First-principles data

* Ni4Co (001) surface [I4/m], 5.2-Å-thick slab: DFT (LDA) D(E) averaged from about 0.2 eV below to about 0.2 eV above E_F 1.522 states/eV per atom, spin polarization near E_F -71.45 %, maximum local spin moment 1.884 μ_B
* Cu7Ag (100) surface [I4/mmm], 3.7-Å-thick slab: hybrid DFT (HSE06) (remark: doubtful) D(E) averaged from about 0.2 eV below to about 0.2 eV above E_F 0.134 states/eV per atom
* GaAlGe, (110) film, about 11 Å thick (on the ordered crystal's own axes), with In for the outermost Al: DFT-PBEsol D(E) averaged from about 0.2 eV below to about 0.2 eV above E_F 0.423 states/eV per atom
* Pt4Ag [C2/m], (001) surface, 17.9 Å film: DFT (r2SCAN) D(E) averaged from about 0.2 eV below to about 0.2 eV above E_F 1.368 states/eV per atom
* Ni3Ge [I4/mmm]: SCAN+rVV10 D(E) averaged from about 0.2 eV below to about 0.2 eV above E_F 0.660 states/eV per atom, average band velocity magnitude at E_F 3.694 10⁵ m/s
* Heusler GaRu2Mn (110) surface [Fm-3m], 4.2-Å-thick slab: DFT (r2SCAN) (remark: not the ground state; doubtful) D(E) averaged from about 0.2 eV below to about 0.2 eV above E_F 0.641 states/eV per atom, spin polarization near E_F 27.98 %, maximum local spin moment 4.059 μ_B
* Pd3Pt4Sb (100) surface [I4/mmm], 9.9-Å-thick slab: hybrid DFT (HSE06) D(E) averaged from about 0.2 eV below to about 0.2 eV above E_F 0.631 states/eV per atom
* AlNi5 (001) surface [Pmmn], 9.9-Å-thick slab: DFT (r2SCAN) D(E) averaged from about 0.2 eV below to about 0.2 eV above E_F 0.886 states/eV per atom, spin polarization near E_F -53.90 %, maximum local spin moment 0.737 μ_B
* CuPdSrGe2 (100) surface [I-4m2], 6.5-Å-thick slab: DFT (LDA) D(E) averaged from about 0.2 eV below to about 0.2 eV above E_F 0.661 states/eV per atom
* SnVTi [I4/mmm]: HSE12s D(E) averaged from about 0.2 eV below to about 0.2 eV above E_F 0.541 states/eV per atom
* SnZr3N (100) surface [Cmcm], 5.1-Å-thick slab: vdW-DF2 D(E) averaged from about 0.2 eV below to about 0.2 eV above E_F 0.892 states/eV per atom
* Ga2Ba3Ge2 [Immm]: r²SCAN+SOC D(E) averaged from about 0.2 eV below to about 0.2 eV above E_F 0.335 states/eV per atom
* MoTa5 (10-10) surface [P-3m1], 12.0-Å-thick slab: DFT-PBEsol D(E) averaged from about 0.2 eV below to about 0.2 eV above E_F 1.267 states/eV per atom
* PdRh3 [P4/mmm]: HISS D(E) averaged from about 0.2 eV below to about 0.2 eV above E_F 1.022 states/eV per atom, average band velocity magnitude at E_F 4.804 10⁵ m/s
* NiZrGe (001) surface [Pnma], 7.3-Å-thick slab: DFT (LDA) D(E) averaged from about 0.2 eV below to about 0.2 eV above E_F 0.836 states/eV per atom
* Zn2Rh3Mo (110) surface [P4/mmm], 8.0-Å-thick slab: r²SCAN+rVV10 D(E) averaged from about 0.2 eV below to about 0.2 eV above E_F 0.565 states/eV per atom